Calculated properties

Task: estimate the r2SCAN result for the (10-10) surface of TaIrAl in P-62m (19.3 Å film).
Answer: density of electronic states g(E) within roughly 0.2 eV on either side of the Fermi level 0.520 states/eV per atom

Task: estimate the PBEsol result for a (10-10) film of Ti3In (about 10 Å thick, with Al for the outermost In).
Answer: density of electronic states g(E) within roughly 0.2 eV on either side of the Fermi level 1.478 states/eV per atom, DOS spin polarization near E_F 4.72 % and max. atomic spin moment m_s 0.514 μB

Q: What does r2SCAN give for a (100) film of HfNbAg (about 8 Å thick, with Li for the outermost Ag)?
A: The density of electronic states g(E) within roughly 0.2 eV on either side of the Fermi level is 0.774 states/eV per atom.

Task: estimate the BEEF-vdW result for the Co1 Cu6 (0001) surface in R-3m (film 14.4 angstroms in thickness).
Answer: density of electronic states g(E) within roughly 0.2 eV on either side of the Fermi level 0.467 states/eV per atom, DOS spin polarization near E_F -32.52 % and max. atomic spin moment m_s 1.602 μB

Q: What does r2SCAN give for C3 Hf1 Ti2 in I4/mmm?
A: The density of electronic states g(E) within roughly 0.2 eV on either side of the Fermi level is 0.124 states/eV per atom.

Task: estimate the r2SCAN result for the Nb1 Ti1 (1 1 0) surface in I4/mmm (film 8.2 angstroms in thickness).
Answer: density of electronic states g(E) within roughly 0.2 eV on either side of the Fermi level 1.302 states/eV per atom

Q: What does r2SCAN give for a thin (100)-oriented layer of Fe3 Ir8 (≈8-Å-thick layer, film plane {510} in the underlying cubic frame)?
A: The density of electronic states g(E) within roughly 0.2 eV on either side of the Fermi level is 0.887 states/eV per atom, the DOS spin polarization near E_F is 4.05 % and the max. atomic spin moment m_s is 3.366 μB.

Task: estimate the LDA result for the Bi1 Ti2 (1 0 0) surface in I4/mmm (film 6.1 angstroms in thickness).
Answer: density of electronic states g(E) within roughly 0.2 eV on either side of the Fermi level 1.705 states/eV per atom

Task: estimate the mBEEF result for the Al1 Co1 Ir2 (11-20) surface in P3m1 (film 8.1 angstroms in thickness).
Answer: density of electronic states g(E) within roughly 0.2 eV on either side of the Fermi level 0.830 states/eV per atom, DOS spin polarization near E_F -4.83 % and max. atomic spin moment m_s 1.775 μB

Q: What does PBEsol give for Cr2Rh2C in R-3m?
A: The density of electronic states g(E) within roughly 0.2 eV on either side of the Fermi level is 0.870 states/eV per atom.

Q: What does PBEsol+SOC give for Ba1 Pt2 Y1 in P4/mmm?
A: The density of electronic states g(E) within roughly 0.2 eV on either side of the Fermi level is 0.485 states/eV per atom and the average Fermi velocity is 5.352 10⁵ m/s.

Q: What does r2SCAN give for the Hf1 Mn2 Ti3 (1 0 1) surface in P4/mmm (film 8.6 angstroms in thickness) (remark: doubtful)?
A: The density of electronic states g(E) within roughly 0.2 eV on either side of the Fermi level is 0.739 states/eV per atom, the DOS spin polarization near E_F is -19.04 % and the max. atomic spin moment m_s is 4.105 μB.